Q: What does r2SCAN give for SnO2 [P3_221, no. 154]?
A: The cell parameter a is 5.275 angstrom and the unit cell dimension c is 6.246 angstrom.

Q: What does PBEsol give for MnFe2Ni3 [P2/m, no. 10]?
A: The cell parameter a is 4.318 angstrom, the lattice parameter b is 2.461 angstrom, the unit cell dimension c is 6.078 angstrom, the calculated density is 8.809 g cm⁻³, the ⟨dNN⟩ is 2.448 angstrom and the β (conventional cell) is 90.67 °.

Q: What does PBEsol give for ordered Sc0.25Al0.75N [P3m1, no. 156]?
A: The cell parameter a is 3.199 angstrom, the unit cell dimension c is 10.24 angstrom, the calculated density is 3.329 g cm⁻³, the ⟨dNN⟩ is 1.916 angstrom and the avg. distance from Sc to its 4 NNs is 2.033 angstrom.

Task: estimate the r2SCAN result for P substituting for Te (site 2 of 3) in Cd5HgS3Te3 [P3m1] (1 in 9).
Answer: cell parameter a 4.357 angstrom, unit cell dimension c 21.64 angstrom, avg. dopant–NN distance (4 neighbors) 2.490 angstrom and per-atom volume change ΔV/V0 -2.105 %

Q: What does PBE give for Al_{Si} (next to 4 Si) in ordered Si0.5Ge0.5 [P-6m2, no. 187] (1 in 36)?
A: The cell parameter a is 3.949 angstrom, the unit cell dimension c is 13.07 angstrom, the avg. dopant–NN distance (4 neighbors) is 2.453 angstrom and the per-atom volume change ΔV/V0 is 0.307 %.

Task: estimate the rev-vdW-DF2 result for Nb_{Mo} in TiMoSeTe3 [P3m1, no. 156] (1 in 4).
Answer: cell parameter a 3.600 angstrom, unit cell dimension c 13.37 angstrom, avg. dopant–NN distance (6 neighbors) 2.780 angstrom and per-atom volume change ΔV/V0 0.171 %

Task: estimate the LDA result for In2Al2PAs3 [R3m, no. 160].
Answer: cell parameter a 4.088 angstrom and unit cell dimension c 40.17 angstrom

Task: estimate the PBEsol result for Nb_{Ta} (site 2 of 2) in Ta4VC5 [R-3m, no. 166] (1 in 16) (remark: doubtful: the cells may differ in a second way, such as a distortion that only some of them made, so their differences needn't come from the stated change).
Answer: cell parameter a 3.109 angstrom, unit cell dimension c 37.76 angstrom, avg. dopant–NN distance (6 neighbors) 2.227 angstrom and per-atom volume change ΔV/V0 0.079 %